Calculated properties

Calculations on the Hf(Sc) defect in Sc4RuIr3 (space group I4/mmm) (1 out of 16) with r2SCAN+SOC yield a density of states within about 0.4 eV of the Fermi level of 0.246 states/eV per atom.
With SevenNet-l3i5 (machine-learned potential), we obtain for Ir2PdSn4 (space group R-3m) a lowest optical phonon at the zone centre (negative if imaginary) of 42.60 cm⁻¹.
Calculations on the S(Se) defect in cubic Na3PSe4 (1 out of 16) with hybrid DFT (HSE06) yield a substitution energy of -0.25 eV.
With DFT (r2SCAN), we obtain for HfSn2SiO8 (space group Immm) a mean distance from Hf to its 6 nearest neighbours of 2.065 Å.
With mBEEF, we obtain for the Ga(Zn) defect in CaMgZn2Al2 (space group P-3m1) (1 out of 12) a density of states within about 0.4 eV of the Fermi level of 0.359 states/eV per atom.
Calculations on chalcopyrite ZnSiN2 with DFT (r2SCAN) yield a volume of 10.2 Å³/atom.
With DFT (PBEsol), we obtain for Fe4Pd5 (space group I4/mmm) a density of states within about 0.4 eV of the Fermi level of 0.954 states/eV per atom, a spin polarisation near the Fermi level of -55.40 % and a largest spin moment on one atom of 2.941 μB.
With r2SCAN-L, we obtain for the In(Au) defect (8-fold site) in Zr4NbAu3 (space group P4/mmm) (1 out of 12) a density of states within about 0.4 eV of the Fermi level of 1.103 states/eV per atom.